First-principles data

Q: What does rev-vdW-DF2 give for Ni(cyclo[CCHCHCHCH])(NO) adsorbed on Al/Ni-terminated NiAl(110)?
A: The longest Ni-C bond length within the adsorbate is 2.15 Å, the longest C-C bond length within the adsorbate is 1.47 Å, the Ni-N bond length within the adsorbate is 1.86 Å and the N-O bond length within the adsorbate is 1.41 Å.

Q: What does HSE06 on r2SCAN+rVV10 geometries give for wurtzite-structure AlN with 41.7% of its cation sites occupied by Sc (stress-free, one quasi-random Al28Sc20N48 cell, lowest unconstrained path found for polarization reversal in 48 formula units)?
A: The calculated band gap (at the transition state) is 2.58 eV.

Q: What does BEEF-vdW on rescaled rev-vdW-DF2 geometries give for the Si-terminated PtSi(011) slab with one S atom substituted for Si in its uppermost atomic plane (axes b < a < c) (remark: the same calculation in rev-vdW-DF2 missed its lab check on pure metals; metastable, as the impurity lies lower away from the site)?
A: The substitution energy (S taken from gaseous H2S minus H2, Si returned to solid Si) is 0.18 eV and the segregation energy (from the like site 5.1 Å deep, negative if this site is favored) is -1.67 eV.

Q: What does a mean-field microkinetic model on RPBE//rev-vdW-DF2 (worse than guessing on published processes) give for thermal ALD of Ni2Si on Ni-terminated δ-Ni2Si(100) (axes b < a < c) from Ni(Me-amd)2, then SiH2Cl2 (doses: 10 Pa for 2 s then 100 Pa for 10 s, with 5 s purges, Me-amd: N,N'-dimethylacetamidinate) (remark: this model missed its lab check; growth from the precursor alone may be false; the precursor already loosens a ligand as it lands; the model has no sink for the precursor's carbon, so any that stays limits growth; some by-products' volatility is assumed; unlimited, CVD-like growth from an endless supply of gas)?
A: The net Ni growth per cycle (100 °C) is 1900 atoms/nm², the net Si growth per cycle (100 °C) is 970 atoms/nm², the net Ni growth per cycle (200 °C) is 160000 atoms/nm², the net Si growth per cycle (200 °C) is 80000 atoms/nm², the net Ni growth per cycle (300 °C) is 140000 atoms/nm² and the net Si growth per cycle (300 °C) is 73000 atoms/nm².

Task: estimate the r²SCAN result for an O atom (bonded to 3 In and 1 Zn; 3.91 Å from the defect) at an O vacancy holding two H (charge 0; as two H on metals; the missing O was bonded to 2 Ga and 1 Zn; nearest metals Zn at 1.8 Å, Ga at 2.0 Å, Ga at 2.2 Å, In at 3.6 Å and Zn at 3.7 Å) in a-InGaZnO4 model prepared by cooling at 270 K/ps (remark: not checked against measurements; a learned potential made the glass; includes a lasting rearrangement of the glass; with the core hole its sign may differ).
Answer: initial-state O 1s binding-energy shift (relative to its element's mean in the defect-free film) -0.32 eV and initial-state O 1s binding-energy shift (relative to the same atom without the defect) -0.07 eV

Q: What does ωB97M-V/C-PCM//B3LYP-D4 give for the aqueous Ge(OH)3-OGe(OH)3 + NH3 reaction (Ge–O cleavage, GeO2 cluster model) (3 further explicit waters, etchant at 1 mol/L, associative path) (remark: this method missed its lab check; the change with temperature is unreliable)?
A: The log10 of the Eyring rate per bond in s⁻¹ (80 °C, 1 mol/L of etchant) is 2.9.

Task: estimate the B2GP-PLYP-D3(BJ)//ωB97X-D3(BJ) result for the gas-phase dissociation SnH3Me → SnH2Me + H (remark: not checked against measurements).
Answer: bond dissociation energy at 0 K 3.16 eV

Q: What does HSE06-D3//r2SCAN+rVV10 give for HF adsorbed on hydroxylated α-Al2O3(0001), with 5.1 terminal OH and 5.1 bridging OH per nm² (coverage 0.73 per nm², reacted: split into F (on Al) and OH2 (with OH from the surface, unbound), 1 F-H bond opened) (remark: not checked against measurements; other products may be lower)?
A: The reactive adsorption energy from the gas (negative if exothermic) is -1.37 eV.